compound & space group & functional & remark & energy of formation [eV/atom] \\
\hline
WFe$_3$ intermetallic & Pm$\bar{3}$m, cubic & RPA@PBEsol & doubtful: it includes the strain energy of another functional's geometry & 0.16 \\
WPtAgAl intermetallic & F$\bar{4}$3m, cubic & DFT (PBEsol) & - & 0.24 \\